Computed values

With PBEsol, we obtain for Mo<sub>6</sub>AlGe [Pm-3] a bulk modulus of 250 GPa.
Calculations on Y<sub>2</sub>Ni<sub>2</sub>Te [P-6m2] with PBEsol yield a bulk modulus of 86 GPa.
With PET-MAD-S 1.6 (machine-learned potential), we obtain for MgLa<sub>4</sub>Al [P4/mmm] (remark: doubtful: it relaxed to a cell whose proportions differ from the given one's by over 8%) a bulk modulus of 33 GPa.
With PBEsol, we obtain for MgCuIn [I4mm] a bulk modulus of 68 GPa.
Calculations on Cu<sub>2</sub>NiPt [P4/mmm] with MACE-MPA-0 (machine-learned potential) yield a bulk modulus of 165 GPa.
With PBEsol, we obtain for Rb<sub>2</sub>Mg<sub>2</sub>PAs [P4mm] a bulk modulus of 27 GPa.
Calculations on Zn8SeTe7 [P-42m] with PET-MAD-S 1.6 (machine-learned potential) yield a bulk modulus of 48 GPa.
With PET-OMAD-S+D3(BJ) (machine-learned potential), we obtain for W<sub>2</sub>Mo<sub>2</sub>S<sub>7</sub>Se [P3m1] a bulk modulus of 81 GPa.
Calculations on HgZn<sub>4</sub>SSe<sub>4</sub> [R3m] with PBEsol yield a bulk modulus of 63 GPa.
Calculations on V<sub>2</sub>NbMoC<sub>3</sub> [R3m] with PBEsol yield a bulk modulus of 277 GPa.
With PET-OMat-S (machine-learned potential), we obtain for PdAuAgIn [Pmmm] a bulk modulus of 111 GPa.
With HSE06, we obtain for NbIr<sub>3</sub>Si<sub>4</sub> [R3] a bulk modulus of 169 GPa.